{"compound": "2H-AlN", "system": "Ir_Al center, charge -1, spin 3/2, about C3v symmetry, nucleus: Al with 4 N at 1.88 to 1.90 Å, 5.3 Å from the atom with the most spin, mean of 6 alike", "method": "r2SCAN on HSE06 geometries", "quadrupole coupling eQVzz/h of ²⁷Al [MHz]": 1.82, "net spin on the atom (in its Voronoi cell) [electrons]": 0.001}
{"compound": "corundum (Al2O3)", "system": "Pd_Al center, charge -1, spin 1, about C3 symmetry, nucleus: Al with 6 O at 1.84 to 2.01 Å, 2.8 Å from the atom with the most spin, mean of 3 alike", "method": "PBEsol on HSE06 geometries", "quadrupole coupling eQVzz/h of ²⁷Al [MHz]": -1.65, "net spin on the atom (in its Voronoi cell) [electrons]": -0.002}